Computed values

scandium trialuminide (Al3Sc) (#221), point defect Ir_Al by PBEsol (remark: not checked against measurements) => formation energy relative to that of Ir's most stable site (extreme Al-rich limit, where a native defect costs no energy) 0.00 eV, formation energy relative to that of Ir's most stable site (extreme Sc-rich limit, where a native defect costs no energy) 0.00 eV, formation energy relative to that of Ir's most stable site (chemical potentials midway between their two extremes) 0.00 eV
cobalt disilicide (CoSi2) (#225), point defect Ir_i by PBEsol (remark: not checked against measurements) => formation energy relative to that of Ir's most stable site (extreme Co-rich limit, where a native defect costs no energy) 0.59 eV, formation energy relative to that of Ir's most stable site (extreme Si-rich limit, where a native defect costs no energy) 1.44 eV, formation energy relative to that of Ir's most stable site (chemical potentials midway between their two extremes) 1.02 eV